Computed values

cubic Sc2O3, N-for-O substitution (NO), charge state -1 by DFT-r2SCAN (remark: such values missed their lab check, which had only other elements) -> Sc 2p XPS binding energy shift from the pristine host (initial-state approximation, one atom 2.0 Å away from the defect center) -0.75 eV, initial-state Sc 2p core-level binding energy shift relative to the pristine crystal, averaged over 2 atoms at 2.1 Å from the defect center (lower value of 2 inequivalent site types at that distance) -0.77 eV, initial-state ΔEB(Sc 2p) w.r.t. perfect crystal (one atom at r = 2.1 Å from defect center, higher-valued of 2 site types at this r) -0.67 eV